Calculated properties

- tetragonal rutile O₂Sn, substitutional aluminum impurity at the tin site paired with a substitutional tantalum impurity at the tin site, in its lowest form at each charge: HSE (remark: the supercell may bias an open shell's anisotropy; not checked against measurements) CTL (+1/0) referenced to the valence band edge, cell volume changed hydrostatically by -1.5% 0.366 eV, CTL (+1/0) referenced to the valence band edge, cell volume changed hydrostatically by +1.5% 0.410 eV, (+1/0) charge transition level above the VBM at -2% biaxial strain in the (001) plane 0.363 eV, (+1/0) charge transition level above the VBM at +2% biaxial strain in the (001) plane 0.424 eV, CTL (+1/0) referenced to the valence band edge at -1% strain, uniaxial loading along [100] 0.388 eV, CTL (+1/0) referenced to the valence band edge at +1% strain, uniaxial loading along [100] 0.393 eV
- intermediate in the aqueous cleavage of the Si-N bond of Si(CH3)2(NH2)-NHSiH3 (a cluster model of SiCN) by HO2⁻ (keeping its O-O bond), 3 further explicit waters, etchant at 1 mol/L, associative path; at this point: adduct: B3LYP-D4/C-PCM r(Si–N_leaving) 1.892 angstrom, d(Si–O) of the new bond 1.995 angstrom, ∠(new ligand–central atom–leaving group) 172 degrees
- bromellite (BeO), substitutional rhodium impurity at the beryllium site: r2SCAN with HSE06 band edges (remark: less sure for a partly filled d or f shell; an unsure finite-size correction; the host's gap may be too narrow) charge-state transition level (1+/2+) referenced to the VBM 1.76 eV, charge-state transition level (1+/2+) under the CBM 7.80 eV, charge-state transition level (3−/2−) referenced to the VBM 7.76 eV, charge-state transition level (3−/2−) under the CBM 1.80 eV
- Rh [Fm3̄m], F-O complex (off-center substitutional F at the Rh site, interstitial O), 108-site supercell, 2.81 Å apart, sharing no host neighbours, F beside 3 Rh, O beside 4 Rh: r²SCAN (remark: not checked against measurements; may include binding to the vacancy beside F; the interaction reaches far, so further shells and periodic images may matter) pair binding energy (positive when binding is favorable) 0.355 eV
- low-density non-crystalline InGaZnO₄ (mass density 5.24 g/cm³), In atom (with a share of the trapped electrons; neighbours O at 2.07, 2.18, 2.20, 2.37 and 2.37 Å; nearest metal In at 2.83 Å; 2.79 Å from the defect) at interstitial H (charge -1; as a hydroxyl; nearest metals Zn at 2.5 Å, Zn at 2.6 Å, In at 2.8 Å, Ga at 2.9 Å and Zn at 3.1 Å): r2SCAN ΔSCF (remark: not checked against measurements; a learned potential made the glass; the structure isn't a minimum in HSE06; metals trap two of the electrons, and in HSE06 such forms are almost never as stable as charge +1; without the cell's charged background, about 0.2 eV higher per unit of positive charge) XPS chemical shift ΔE_b of the In 3d level relative to its mean in the defect-free film -0.40 eV
- amorphous Ga₂O₃ (a-Ga₂O₃), O atom (of a hydroxyl; neighbours Ga at 1.90 Å (which has 5 O), Ga at 2.10 Å (6 O); H at 0.973 Å; 0.97 Å from the defect) at interstitial H (charge +1; as a hydroxyl; nearest metals Ga at 2.3 Å, Ga at 2.6 Å, Ga at 2.7 Å, Ga at 2.7 Å and Ga at 2.9 Å): LAK with a full core hole on r2SCAN geometries (remark: such values missed their lab check; a learned potential made the glass) O K-edge XAS onset shift vs. the same atom in the defect-free structure 1.98 eV, shift of the intensity-weighted mean energy of the O K-edge absorption vs. the same atom with the defect absent 0.54 eV
- wurtzite AlN [P6₃mc], substitutional hafnium impurity at the aluminum site paired with a substitutional silicon impurity at the aluminum site, charge 0: r²SCAN (remark: such values missed their lab check) initial-state N 1s core-level binding energy shift relative to pristine bulk for an atom 3.4 Å from the defect center (3rd highest value among 3 inequivalent site types at that distance) -0.10 eV, initial-state N 1s core-level shift (ΔBE) from pristine bulk for one atom in the shell 3.4 Å from the defect center, ranked 2nd of the shell's 3 site classes by decreasing value 0.19 eV, initial-state N 1s ΔBE referenced to the defect-free host (1 atom, distance to defect center 3.4 Å, algebraic maximum over 3 nonequivalent sites at that distance) 0.39 eV, N 1s binding energy shift relative to defect-free bulk in the initial-state approximation (single atom 4.2 Å from the defect centre) -0.14 eV
- an extra H atom in amorphous Ta50C25N25, in one cell, at the highest saddle of the easiest endless path, with nearby atoms Ta 1.76, Ta 1.80, Ta 1.81, N 1.97 Å away: r²SCAN (remark: a learned potential made the glass) imaginary vibrational wavenumber of the hydrogen atom in a frozen host matrix, lowest of three modes 276 cm^-1, ν_2 of H (fixed host, ν_1 ≤ ν_2 ≤ ν_3) 1812 cm^-1, highest of the three normal-mode frequencies of hydrogen in a rigid host 2020 cm^-1
- bare C54-TiSi2(001), surface Si atom (bonded to 2 Si and 4 Ti, and to Se of the adsorbate; level with the adsorbate-free surface's top heavy atom) beside reacted H2Se (split into HSe (on Si and Ti) and H (on Si and Ti)), coverage 0.64 per nm²: PBEsol ΔSCF on r2SCAN+rVV10 geometries (remark: its lab check passed, but had no case like this; the thin slab distorts; the surface is metastable, as it has a lower form; other products may be lower) Si 2p3/2 binding energy (referenced to the Fermi level, calibrated to one measured line) 99.73 eV, Si 2p3/2 relative binding energy (substrate line set to zero) 0.57 eV
- initially bare Ge(100), with buckled dimers (p(2×2)), then modified (added F: 9.4 per nm²), recoil ejection of F from the surface, kick along the outward normal to the F atom, which has 1 F-Ge bond to the surface and is outermost, 1.28 nm² cell at 0 K: PBEsol on r2SCAN geometries (remark: the same calculation in r2SCAN missed its lab check on differences between elements' cohesive energies) vertical dissociation energy for removing a neutral fluorine atom at fixed geometry 5.25 eV
- diffusion of the interstitial O along the coincidence interface of RuAl(110) with N-terminated TiN(111), matched at 13:21 surface cells, rotated by 11.3°, TiN strained by 1.7% and -1.2%: RPBE (remark: the same calculation in r2SCAN missed its lab check; an idealized interface; metastable, as the host can rebuild around the defect) migration activation energy E_a,m parallel to [001] 1.52 eV, migration activation energy E_a,m parallel to [11̄0] 1.52 eV, excess migration barrier over bulk for the easiest direction 0.26 eV, migration barrier in the easiest direction minus the bulk's, plus the segregation energy -0.37 eV
- rutile (O₂Ti), substitutional osmium impurity at the titanium site, charge -1, spin 1/2, about C2h symmetry, nucleus: O with 2 Ti at 1.94 to 1.95 Å and 1 Os at 2.00 Å, 2.0 Å from the atom with the most spin, mean of 2 alike: PBEsol on HSE06 geometries ¹⁷O isotropic hyperfine coupling constant 2.13 MHz, axial component of the ¹⁷O hyperfine tensor, (A∥ − A_iso)/2 -5.91 MHz, ¹⁷O quadrupolar coupling constant C_Q -3.01 MHz, site spin magnetisation (Voronoi-cell integration) 0.051 electrons
- bulk solid LaCl₃ [P63/m], etch reaction LaCl3(s) + 3 C2H6(g) → La(C2H5)3(g) + 3 HCl(g): HSE06-D3(BJ)//r2SCAN+rVV10 (remark: only r2SCAN+rVV10 has a lab check's verdict) energy change of the overall reaction per etched atom 11.74 eV
- α-quartz GeO2 [P3121], Y on Ge's site next to interstitial H, charge 0, C1 symmetry, atom: the defect's H, with 1 O as neighbours: r²SCAN on-site IFC along the stiffest principal axis (rest of the lattice fixed) 41.2 eV/Å², on-site IFC (intermediate axis, other atoms fixed) 4.46 eV/Å², on-site force constant along the softest direction (all other atoms fixed) 1.24 eV/Å², harmonic zero-point energy difference (H minus D) 88 meV
- reaction MoH2Cp2* → MoHCp2* + H* on Si-terminated tetragonal MoSi2(112) precovered with 4.8 CH3 per nm², 1.65 nm² cell: optB88-vdW//rev-vdW-DF2 (remark: the same calculation in rev-vdW-DF2 missed its lab check on clean surfaces' barriers; the surface itself rearranges; the layer rearranges into a higher form than its reference, and a lower one may exist; the clean surface was searched harder than the layer; it binds differently on the clean surface) change in transition-state energy from the clean surface, with both energies relative to the gas 1.36 eV
- lone vanadium atom on a free-standing one-layer 1H-MoTe₂ membrane with one missing Te atom in the top face: HSE06+rVV10 on r2SCAN+rVV10 geometries (remark: the same calculation in r2SCAN+rVV10 missed its lab check) binding strength at the deepest site, measured from the isolated atom (positive if bound) 4.40 eV, energy of the lowest-energy site referenced to the adatom on the pristine sheet -2.75 eV
- indium zinc oxide (amorphous, 1 In per 5 Zn), Zn atom (bonded to 5 O; 2.59 Å from the defect) at interstitial H (charge -1; as a hydroxyl; nearest metals Zn at 2.4 Å, Zn at 2.4 Å, Zn at 2.4 Å, Zn at 2.6 Å and Zn at 2.7 Å): HSE06 on r2SCAN geometries (remark: such values missed their lab check; a learned potential made the glass; metals trap two of the electrons, and in HSE06 such forms are almost never as stable as charge +1; includes a lasting rearrangement of the glass) ⁶⁷Zn quadrupolar coupling constant C_Q 17.9 MHz
- hexagonal La₂O₃, substitutional nitrogen impurity at the oxygen site paired with a substitutional nitrogen impurity at the oxygen site, charge +1, spin 1/2, on the O site with 6 La at a mean 2.73 Å and the O site with 4 La at a mean 2.39 Å, about Cs symmetry, nucleus: O with 4 La at 2.36 to 2.46 Å, 4.8 Å from the atom with the most spin: r2SCAN on HSE06 geometries (remark: this charge is never the stable one) ¹⁷O quadrupolar coupling constant C_Q -0.45 MHz, site spin magnetisation (Voronoi-cell integration) 0.005 electrons
- Ge-Ge bond breaking by HF in aqueous germanium etching (cluster model Ge(GeH₃)(OH)F-GeH₃), 3 further explicit waters, etchant at 1 mol/L, associative path: ωB97M-V/C-PCM//B3LYP-D4 (remark: this method missed its lab check; in ωB97M-V/SMD it lies below a neighboring minimum, so is no barrier from that side) relative Gibbs energy of TS1 (Ge-F bond forming and H transfer, 25 °C, separated reactants taken as zero) 30.1 kJ/mol, Gibbs energy ΔG of transition state 3 (hydrogen transfer step) with respect to infinitely separated reactants at 25 °C 134.0 kJ/mol
- indium gallium oxide (amorphous, 1 In per 2 Ga), Ga atom (with a share of the trapped electrons; neighbours O at 1.87, 1.97 and 2.11 Å; nearest metal In at 2.64 Å; 1.78 Å from the defect) at an O vacancy (charge 0; the missing O was bonded to 2 In and 1 Ga; nearest metals In at 1.6 Å, Ga at 1.8 Å, In at 2.7 Å, Ga at 3.0 Å and Ga at 3.3 Å): HSE06 on r2SCAN geometries (remark: such values missed their lab check; a learned potential made the glass) ⁷¹Ga QCC (C_Q) -35.9 MHz, η_Q 0.35
- alpha-GaN, substitutional manganese impurity at the gallium site paired with a substitutional silicon impurity at the gallium site, charge +1, Cs symmetry, local vibrational mode: the 6th highest of 8, in a phonon gap: r²SCAN KE(defect Si)/KE(mode) 0.41, proportion of the vibrational mode's kinetic energy carried by an N neighbour 1.78 Å away from the Si of the defect (greater share of 2 such neighbours) 0.11, proportion of the vibrational mode's kinetic energy carried by an N neighbour 1.78 Å away from the Si of the defect (lesser share of 2 such neighbours) 0.09, modal KE fraction (N neighbour, 1.79 Å from defect Si) 0.05, modal KE fraction (N neighbour, 1.75 Å from defect Si) 0.04, tilt of the defect Si atom's oscillation direction away from the c-axis 84 degrees
- amorphous SiO2 between Ru(0001) electrodes with 1.1 more O per nm², added Si atom (bonded to 9 Ru at 2.48 to 2.82 Å; in the electrode's outer plane) at Si on Ru's site (in the electrode's outer plane) in a stack: r²SCAN (remark: one small model of the interface) Bader partial charge q of silicon (ground state) 0.28 e
- NW₂ [I4₁/amd], freestanding 0.79 nm thick membrane with (001) surface orientation, made, 12 atomic layers, both faces W-terminated and cut 0.14 Å above the next N layer, 300 K, current along the less conductive in-plane <100> axis: r²SCAN (remark: not checked against measurements) G_ball/W (ΔE_F = -0.2 eV) 6.70 G₀/nm, G_ball/W (ΔE_F = -0.1 eV) 6.13 G₀/nm, G_ball/W (ΔE_F = +0.1 eV) 3.96 G₀/nm, G_ball/W (ΔE_F = +0.2 eV) 4.58 G₀/nm
- gaseous SbCl3(py), name: trichloro(pyridine)antimony: binary-encounter-Bethe (BEB) theory on G0W0 levels//ωB97X-D3(BJ) (remark: not checked against measurements) energy of the electron-impact ionisation cross-section maximum 68 eV
- an O vacancy with added 2 F near the interface of amorphous La2O3 on amorphous HfO2, 0.5 Å into the amorphous HfO2 from interface 1: HSE (remark: one site in one model; shallow levels aren't counted; includes a wider rearrangement of the stack; its depth differs with its charge) most stable defect charge state with the Fermi energy at the amorphous La₂O₃ valence-band edge 4 e, q at E_F = E_CBM of amorphous La₂O₃ 0.00 e
- the aqueous cleavage of the Si-O bond of Si(OH)F2-OSiH3 (a cluster model of SiO2) by H3PO4, 4 further explicit waters, etchant at 1 mol/L, associative path: ωB97M-V/C-PCM//B3LYP-D4 (remark: this method missed its lab check; in ωB97M-V/SMD it lies below a neighboring minimum, so is no barrier from that side) TS2 free energy referenced to the free reactants (H-transfer step, T = 25 °C) 43.4 kJ/mol
- CH₃CH(CH₃)OH adsorbate on the Mo(110) slab with a pre-existing adlayer of 2.3 Cp rings/nm², 1.75 nm² cell: optB88-vdW//rev-vdW-DF2 (remark: the same calculation in rev-vdW-DF2 missed its lab check on clean surfaces) adsorption energy ΔE_ads (exothermic negative) -0.88 eV
- ordered Hf₀.₅Zr₀.₅O₂ [Pc], substitutional magnesium impurity at the hafnium site paired with a vacancy on the oxygen sublattice, on the O site with 2 Hf + 1 Zr neighbours at a mean 2.11 Å, net spin 0 μB at charge +2 and 1 μB at charge +1: r²SCAN (remark: one charge is never the lowest (negative U); one vibration describes it poorly; from an extrapolated curve; such barriers missed their lab check, and real ones can be far lower) classical electron-capture energy barrier from the crossing of the configuration-coordinate curves, initial charge +2 0.00 eV, Marcus barrier height for electron trapping at the defect with charge +2 0.10 eV
- near-interface H_i at the GaN(0001)/pseudomorphic Al₀.₅Ga₀.₅N interface, 0.1 Å into the Al0.5Ga0.5N from interface 2, the N face, (000-1), of GaN against Al0.5Ga0.5N, bonded to 1 Ga + 1 N at charge +1, bonded to 2 Al + 1 Ga at charge -1: HSE (remark: one site in one model; this method missed its lab check) A_iso(1H) of the atom with the highest spin population, q = 0 1179.8 MHz
- Si-Cl bond cleavage in Si(SiH₃)₃-Cl (cluster model of halogen-etched Si) by aqueous HF₂⁻, 6 further explicit waters, etchant at 1 mol/L, associative path: ωB97M-V/C-PCM//B3LYP-D4 (remark: this method missed its lab check; no saddle was found, so a constrained structure stands in for it) relative Gibbs energy of TS1 (Si-F bond forming and H transfer, 25 °C, separated reactants taken as zero) 52.4 kJ/mol, Gibbs free energy of TS2 (Si–Cl bond cleavage) relative to the separated reactants at 25 °C -5.4 kJ/mol
- Ru(101̄0) with a terrace F coverage of 1.1 nm⁻², etch step *RuF4 + *F → RuF5(g) (the Ru is an adatom, and takes F from the terrace), 0.92 nm² cell: RPBE//r2SCAN+rVV10 (remark: not checked against measurements; its electronic state is in doubt; other bonds change too; r2SCAN+rVV10's magnetism here may be an artefact) activation energy referenced to the starting configuration of the path 0.97 eV, energy barrier of the back reaction from the adsorbed products 0.82 eV
- the reaction Ni(iPr-dad)2* + O* → Ni(CH3CH(CH3)NCHCHNC(CH3)CH3)(iPr-dad)* + OH* on Ni(111), iPr-dad: 1,4-diisopropyl-1,4-diazabutadiene: rev-vdW-DF2 (remark: this method missed its lab check) E_TS − E_IS, with the reactants adsorbed separately as the initial state 1.01 eV